{"compound": "clean TiN(100) slab", "system": "surface Ti atom (bonded to 5 N, and to F of the adsorbate; level with the adsorbate-free surface's top heavy atom; one of 4 alike) beside intact adsorbed MoF6, adsorbed at a surface density of 0.86 × 10¹⁴ per cm²", "method": "r2SCAN ΔSCF on r2SCAN+rVV10 geometries", "remark": "its lab check passed, but had no case like this; its calibration, in a metal, may not carry over", "binding energy E_b of the titanium 2p3/2 level with respect to the Fermi energy after calibration to one experimental line [eV]": 454.97}
{"compound": "SiO2(101) (α-cristobalite, single SiOH: 4.9 nm⁻²)", "system": "Hf atom (in Br2H2HfN; bonded to N and 2 Br, and to 2 O of the surface) of the adsorbed product of the step O-HfBr3* + NH3 → O-HfBr2(NH2)* + HBr (earlier: HfBr4 binds at O-H and loses Br as HBr), adsorbed at a surface density of 0.61 × 10¹⁴ per cm²", "method": "PBEsol ΔSCF on r2SCAN+rVV10 geometries", "remark": "its lab check passed, but had no case like this; its calibration, in a metal, may not carry over; the product may have lower forms; less sure for a transition metal in a compound", "hafnium 4f7/2 ionisation energy referred to the adsorbate-free surface's vacuum level after calibration against a single measured line [eV]": 22.51}
{"compound": "a-SiBCN containing 8 at.% H (Si28B24N54C8H10 cell)", "system": "one Kr atom, at the bottleneck of one simulation cell, in a ring of 8 Si, 3 B and 11 N atoms, centered 1.94 Å from the nearest atom of the unperturbed glass, shortest contact Kr–H 2.37 Å", "method": "r2SCAN+rVV10", "remark": "the glass is a bond-switching model", "jump length across the barrier [Å]": 6.1, "largest shift in position of a glass atom from before to after the hop [Å]": 0.3, "activation energy for that single hop out of the shallower well (coarser computational settings) [eV]": 2.45, "saddle-point energy of that single hop relative to its lower-energy endpoint (lower-precision settings) [eV]": 2.48}
{"compound": "gas-phase reaction RuCp(SiH3)(CO)2 → Ru(SiH3)(CO)2 + Cp", "method": "a collision-limit estimate on PBE0-D3(BJ)", "remark": "not checked against measurements", "log10(k∞,max/s⁻¹) at 200 °C": -28.0, "log10(k∞,max/s⁻¹) at 300 °C": -19.4, "log10(k∞,max/s⁻¹) at 400 °C": -13.4}
{"compound": "gaseous V(O)Me3", "system": "name: trimethyloxovanadium", "method": "ωB97X-D3(BJ)", "net Hirshfeld charge on the V atom [e]": 0.52, "net Hirshfeld charge on the O atom [e]": -0.30, "Hirshfeld fragment charge per coordinated methyl group [e]": -0.07}
{"compound": "reaction Cu(iPr-amd)* → Cu(CH3CH(CH3)NC(CH3)NC(CH3)CH3)* + H* on Cu(111)", "system": "iPr-amd: N,N'-diisopropylacetamidinate", "method": "optB88-vdW//rev-vdW-DF2", "remark": "the same calculation in rev-vdW-DF2 missed its lab check", "reaction barrier measured from the adsorbed reactant [eV]": 0.83, "E_a,app (from the gas-phase reactant) [eV]": -2.29}
{"compound": "ScAl7N8", "space_group": "Cm", "system": "Mo on Al's site, an ordered alloy, on the 2a site with 4 N neighbours at a mean 1.91 Å", "method": "HSE06 hybrid DFT", "remark": "a charge may not be stable", "lowest stable defect charge state [e]": -2}
{"compound": "lone lead atom on a free-standing one-layer 1H-MoS2 membrane with a top-side S vacancy dimer", "system": "at its adsorption site for approach from above, sheet supercell of 79 atoms", "method": "r2SCAN+rVV10", "highest occupied level relative to vacuum on the atom side [eV]": -5.43, "E_LUMO − E_vac (atom side) [eV]": -4.92}
{"compound": "Sr3Al2Ge2", "space_group": "Immm", "system": "r2SCAN structure, axes a < b < c", "method": "HSE06 + Boltzmann transport with a constant mean free path", "remark": "the same calculation in r2SCAN missed its lab check; so anisotropic that a polycrystal's value can lie far from the mean", "ordinary Hall effect (OHE) coefficient in a weak a-axis magnetic field at 295 K (negative for electrons) [×10⁻¹⁰ m³/C]": -1.29, "low-field ordinary Hall constant at 295 K for a field applied along the b direction (positive if hole-like) [×10⁻¹⁰ m³/C]": 0.964, "low-field ordinary R_H (295 K, H ∥ c) [×10⁻¹⁰ m³/C]": 3.65, "directional mean of the ordinary Hall coefficient for ω_cτ ≪ 1 at 295 K (R_H < 0 for electrons) [×10⁻¹⁰ m³/C]": 1.11}
{"compound": "AlMe3 adsorbed on bare Si(111), with adatoms and rest atoms (2×2)", "system": "undissociated, 0.65 molecules/nm²", "method": "r2SCAN+rVV10", "remark": "this method missed its lab check; at best metastable, as a reacted form is lower in r2SCAN+rVV10", "adsorption energy relative to half a TMA dimer in the gas phase [eV]": -0.59}
{"compound": "elementary step CH2C(C)CH2(ad) → CH2CC(ad) + CH2(ad) on ε-TaN(10-11) terminated by N atoms", "method": "optB88-vdW//rev-vdW-DF2", "remark": "not checked against measurements", "reaction energy with each species adsorbed separately [eV]": -0.78}
{"compound": "hexagonal tantalum disilicide (TaSi2)", "space_group": "#180", "system": "substitutional P on the Si site (PSi)", "method": "r2SCAN + defect scattering theory", "remark": "not checked against measurements", "Tr(Δρ_0)/(3c) (c → 0) [μΩ cm per at.%]": 4.33, "specific residual resistivity along the a axis (dilute limit) [μΩ cm per at.%]": 4.87, "residual resistivity increase per at.% of defects along [001], dilute limit [μΩ cm per at.%]": 3.24}
{"compound": "Si3N4(0001) (β phase) covered by NH2 at 6.0 per nm² and NH at 6.0 per nm²", "system": "etch step (*N)2(*NH)Si(NH2) + SF4(g) → (*N)2(*NH)SiF + SF3(NH2)(g) (SF4 replacing NH2), surface unit cell of 1.50 nm²", "method": "RPBE//r2SCAN+rVV10", "remark": "r2SCAN+rVV10 missed its lab check on barriers", "E(TS) − E(adsorbed state) [eV]": 1.81, "transition-state energy relative to the separated reactants [eV]": 1.73, "energy barrier of the back reaction from the adsorbed products [eV]": 3.34}
{"compound": "a free-standing (110) film of 8 cation layers cut from polar orthorhombic (Pca21) Hf0.5Zr0.5O2", "system": "polar axis c, Hf and Zr in alternate planes, with 3 × (O replaced by NH) on each face per 37 Å² cell", "method": "r2SCAN+rVV10", "remark": "not checked against measurements", "mean bond length of N bound to 4 cations (inside the film) [Å]": 2.15, "mean Bader charge of N bound to 4 cations (inside the film) [e]": -1.70}
{"compound": "2H-WS2", "space_group": "P63/mmc", "system": "Fe on W's site", "method": "DD-RSH-CAM", "remark": "a charge may not be stable; this method missed its lab check", "lowest stable defect charge state [e]": -4}
{"compound": "the gas-phase reaction In(CH2Ph)Cl2 → InCl2 + CH2Ph", "method": "a collision-limit estimate on ωB97M(2)//PBE0-D3(BJ)", "remark": "not checked against measurements", "log10(k∞,max/s⁻¹) at 200 °C": -4.8, "log10(k∞,max/s⁻¹) at 300 °C": -0.6, "log10(k∞,max/s⁻¹) at 400 °C": 2.4}